Computed values

[r2SCAN+SOC] NbAu2 (No. 63), (001) slab, 4.8 Å film: vacuum work function = 4.7 eV